- a free film of polar orthorhombic (Pmn21) HfO2, bare, from bulk and surface energies alone: PBEsol on r²SCAN+rVV10 geometries (remark: the same calculation in r2SCAN+rVV10 missed its lab check; rough under about 2 nm) thickness below which it is more stable than the monoclinic (P21/c) phase (at that phase's density) 0.85 nm
- a-Ga-Zn-O (cation ratio Ga:Zn = 5:1), Ga atom (bonded to 4 O; 3.33 Å from the defect) at interstitial H (charge -1; as H on metal; nearest metals Ga at 1.6 Å, Ga at 2.1 Å, Ga at 3.0 Å, Ga at 3.1 Å and Zn at 3.3 Å): DFT (r2SCAN) (remark: such values missed their lab check; a learned potential made the glass; usually not the lowest form at this charge; includes a lasting rearrangement of the glass) quadrupole coupling C_Q of ⁷¹Ga -15.4 MHz, field-gradient asymmetry η 0.32
- tetragonal (P42/nmc) HfO2 with Mn on 9.38% of the cation sites and compensating vacancies on 4.69% of the O sites, stress-free, one quasi-random Hf29Mn3O61 cell: r²SCAN+rVV10 (remark: not checked against measurements; the tetragonal cell is distorted, and is tetragonal only on average) Hill bulk modulus 220 GPa, Hill shear modulus 91 GPa
- the gas-phase reaction GaCl2(OCH2CF3) → GaCl2 + OCH2CF3: PBE0-D3(BJ) Ga-O distance to the leaving ligand in the reactant 1.770 Å, total Wiberg-Mayer bond order to the leaving ligand 0.80, relaxed force constant of the bond that breaks 347 N/m, Bader charge on the leaving ligand in the reactant -0.63 e, electronic dissociation energy to unrelaxed fragments 368 kJ/mol
- melt-quenched TaN film of about 10 Å thickness between two fcc Al(111) crystals, lowest-energy of 3 small structures, listed bottom→top, close-packed directions aligned, lower and upper leads twinned: DFT (r2SCAN) (remark: this method missed its lab check; a learned potential made the glass; the film is partly ordered) rigid work of separation (at the weakest rigid cut) 1.73 J/m², rigid work of separation (between the lower Al and the TaN) 4.21 J/m², rigid work of separation (between the TaN and the upper Al) 5.46 J/m²
- adsorbed Si(CH3)2(OC(CH3)(CHC(CH3)(O))) on molybdenum (110): rev-vdW-DF2 (remark: this method missed its lab check) formation energy (against CH4(g), H2O(g), SiH4(g) and H2(g)) 1.79 eV
- ZnInGaO4 (space group R3m), Zr on In's site, ordered model, charge +1, no free-carrier scattering, 1e20 defects/cm³, averaged over directions: r²SCAN + T-matrix and Boltzmann transport (remark: this method missed its lab check on dopants that give free carriers; the defect's scattering is probably a little low; the change in the bonds probably reaches beyond the atoms calculated; the real, disordered material conducts heat much less well) lattice thermal conductivity at 300 K (free paths limited by boundaries to 20 nm) 5.49 W/(m K), lattice thermal conductivity at 300 K (free paths limited by boundaries to 100 nm) 9.79 W/(m K), lattice thermal conductivity at 300 K (free paths limited by boundaries to 1000 nm) 16.6 W/(m K)
- CuAu-ordered GaAlAs2, Ru_Al center, atomically ordered alloy: r²SCAN with HSE06 band edges (remark: a charge may not be stable) lowest stable charge -2 e
- Zn-Si co-doped wurtzite GaN with 12.5% Zn and 12.5% Si on the cation sites, zero stress, single Ga36Zn6Si6N48 SQS, monodomain state: DFT (LDA) (remark: not checked against measurements) elastic constant C11 359 GPa, elastic constant C12 138 GPa, elastic constant C13 103 GPa, elastic constant C33 399 GPa, elastic constant C44 93 GPa
- amorphous mixed oxide of indium, gallium and zinc in the atomic proportions 3:1:2, Zn atom (bonded to 4 O at 1.96 to 2.04 Å), pristine structure from quench run 4: r²SCAN with semicore states (remark: such values missed their lab check; a learned potential made the glass) quadrupole coupling C_Q of ⁶⁷Zn 17.3 MHz
- gas-phase reaction ZnF2 → ZnF + F: CCSD(T)//PBE0-D3(BJ) bond dissociation enthalpy at 298 K 506.2 kJ/mol
- B2 CaCd (space group Pm-3m), after r2SCAN structural relaxation: DFT (PBEsol) ballistic conductance per area (across the (001) plane) 0.597 ×10¹⁵ S/m², ballistic conductance per area (across the (110) plane) 0.707 ×10¹⁵ S/m², ballistic conductance per area (across the (111) plane) 0.761 ×10¹⁵ S/m²
- amorphous SiO2 bearing 4.1 OH groups per square nanometer, intact adsorbed ZrCp(NMe2)3, adsorption density 0.69 nm⁻²: r²SCAN on r²SCAN+rVV10 geometries (remark: one small patch, and a learned potential made the glass; the surface is metastable, as it has a lower form; at best metastable, as a reacted form is lower) shift of the vacuum level by the adsorbate (relative to the adsorbate-free surface) -0.85 eV
- gas-phase reaction Sb(OSiMe3)3 → Sb(OSiMe3)2 + OSiMe3: r²SCAN-D4//PBE0-D3(BJ) (remark: not checked against measurements) bond dissociation enthalpy at 298 K 383.3 kJ/mol
- Ti on Zr's site in free-standing monolayer 1T-ZrS2: r²SCAN+rVV10+SOC (remark: such values missed their lab check) transition level above valence band (+2/0) -0.33 eV, transition level below conduction band (+2/0) 1.82 eV, transition level relative to the vacuum level (+2/0) -7.09 eV, transition level above valence band (0/-1) 1.50 eV, transition level below conduction band (0/-1) -0.01 eV, transition level relative to the vacuum level (0/-1) -5.25 eV
- H-terminated Si(111) with one H per top-layer Si atom, etch step (*Si)SiHF2 + HF(g) + H2O(g) → *SiH + H2O(g) + SiHF3(g) (HF breaking the last Si-Si back bond, with H2O as the proton's relay), surface area of 1.15 nm² per cell: r²SCAN+rVV10 zero-point correction to the activation barrier (from the adsorbed state) 0.01 eV, zero-point correction to the transition-state energy (relative to the separated reactants) 0.18 eV, zero-point correction to the co-adsorption energy of both molecules before reaction 0.17 eV, zero-point correction to the reaction energy (from the separated reactants to the separated products) 0.02 eV
- clean bixbyite In2O3(111), ligand transfer O* + CCl4 → O-CCl3* + Cl*, which hands Cl to a top In atom (originally bonded to 5 O), surface area of 1.78 nm² per cell: HSE06-D3(BJ)//r²SCAN+rVV10 (remark: not checked against measurements) adsorption energy before reaction (negative if bound) -0.86 eV
- amorphous In-Zn oxide (In:Zn = 1:1), O atom (bonded to 3 In and 1 Zn; 3.40 Å from the defect) at interstitial H (charge -1; as a hydroxyl; nearest metals In at 2.6 Å, In at 2.6 Å, Zn at 2.7 Å, In at 2.7 Å and In at 2.9 Å): LAK on r²SCAN geometries (remark: such values missed their lab check; a learned potential made the glass; it may ionize in a larger cell; metals trap two of the electrons, and in HSE06 such forms are almost never as stable as charge +1) quadrupole coupling C_Q of ¹⁷O -1.61 MHz
- bare NiSi (010) substrate (Pnma axes, b < a, c), O atom (bonded to C, and to Si of the surface) of intact adsorbed COS, adsorption density 0.89 nm⁻²: r²SCAN on r²SCAN+rVV10 geometries (remark: the thin slab distorts; the surface is metastable, as it has a lower form) Bader charge of O (ground state) -1.34 e, Bader charge of O (with the core hole, counting its charge) -0.84 e, adsorbate's gain of Bader electrons with the core hole (which overstates the charge transfer) 0.76
- the reaction NbH3Cp2(g) + Si2Cl6(g) + 5/2 H2(g) → NbSi2(s) + 2 CpH(g) + 6 HCl(g): rev-vdW-DF2 (remark: this method missed its lab check, putting depositions too far uphill) electronic reaction energy 3.91 eV, reaction free energy with each gas at 1 bar (200 °C) 1.38 eV, reaction free energy with each gas at 1 bar (300 °C) 0.85 eV, reaction free energy with each gas at 1 bar (400 °C) 0.32 eV
- Hf0.5Zr0.5O2/SiO2/(001) Si heterostructure, mean line of the regular Si atoms inside the Si in a stack: r²SCAN ΔSCF on HSE06 geometries (remark: one small model of the interface) core-level Si 2p binding energy (from the valence band maximum of Si, calibrated to one measured line) 99.28 eV
- OH/NH-covered β-Si3N4(0001), with 6.0 OH nm⁻² and 6.0 NH nm⁻², reaction O-[C4H12NSi]* + HfCl4 → O-HfCl3* + [C4H12NSi]Cl at a full inhibitor layer of bis(dimethylamino)dimethylsilane (bound by SiMe2(NMe2)2 + H* → SiC4H12N* + C2H7N; 2.0 per nm²), A = 1.50 nm² per cell: ωB97M-V//r²SCAN+rVV10 (remark: not checked against measurements; the slab has a lower form) transition-state energy (relative to the separated reactants) 1.31 eV, activation barrier (from the adsorbed state) 2.27 eV, reaction energy (from the separated reactants to the adsorbed products) -0.13 eV, reaction energy (from the separated reactants to the separated products) 0.38 eV
- PH3/hydroxylated α-Al2O3(0001), bridging OH density 15.3 nm⁻², molecularly adsorbed at 0.73 per nm²: rev-vdW-DF2//r²SCAN+rVV10 (remark: not checked against measurements) adsorption energy (negative if bound) -0.30 eV
- the gas-phase dissociation C6F14⁻ (much stretched) → CF3CFCF2CF2CF2CF3 + F⁻, parent molecule: perfluorohexane: ωB97M-V//ωB97X-D3(BJ) (remark: not checked against measurements) dissociation energy at 0 K 1.68 eV